Calculated properties

LDA (VWN) gives TiVI6 [P-31m] (+1% uniaxial strain along [0001]) a net moment of 0.32 μB/atom.
GGA-PBEsol predicts that TlZnGd [P6$_{3}$/mmc, No. 194] (biaxially strained by +1.6% in the (0001) plane, cell otherwise fixed) has a net moment of 2.46 μB/atom.
vdW-DF-cx predicts that CoMnB$_{8}$ [P2/m, No. 10] (biaxially strained by +3% in the (001) plane, cell otherwise fixed) has a net moment of 0.06 μB/atom.
LDA predicts that MnTe [P6$_{3}$/mmc, No. 194] ((0001) plane strained biaxially by +3.6%) has a net moment of 0.00 μB/atom.
Experimentally, Pt3Fe (disordered, Fm-3m) has a saturation moment per atom of 1 μB (disordered by plastic deformation, 24.9 at.% Fe). GGA-PBEsol gives L12 Pt3Fe [Pm-3m] (remark: not the ground state) a net moment of 1.06 μB/atom.
GGA-PBE gives VHfTe$_{4}$ [P2/m, No. 10] a net moment of 0.23 μB/atom.
r²SCAN gives Mn$_{2}$Rb$_{3}$O$_{2}$F$_{7}$ [C2/c, No. 15] a net moment of 0.43 μB/atom.
Experimentally, Fe3Ge (Pm-3m) has a saturation moment per atom of 1.65 μB (cubic L1_2 (ε1), 0 K). BLYP predicts that Fe$_{3}$Ge [Pm-3m, No. 221] has a net moment of 1.62 μB/atom.
GGA-PBE gives NiBaP [P2$_{1}$3, No. 198] a net moment of 0.00 μB/atom.
LDA gives ReZrS$_{4}$ [P-6m2, No. 187] (remark: doubtful) a net moment of 0.00 μB/atom.
r²SCAN gives VMnLa$_{2}$O$_{6}$ [P2$_{1}$/c, No. 14] a net moment of 0.60 μB/atom.
GGA-PBE gives FeHfO3 [R-3] a net moment of 0.80 μB/atom.
GGA-PBE gives Mn2ZnAl [P4/mmm] a net moment of 1.27 μB/atom.
AM05+U gives Ni$_{2}$CoSO$_{6}$ [R3, No. 146] a net moment of 0.30 μB/atom.
GGA-PBEsol predicts that CuCoBa$_{2}$O$_{6}$ [P-3m1, No. 164] (-3% strain applied along the [0001] axis) has a net moment of 0.00 μB/atom.
GGA-PBEsol gives Pd$_{6}$PtFe$_{7}$ [P4/mmm, No. 123] ((001) plane strained biaxially by +0.75%) a net moment of 1.64 μB/atom.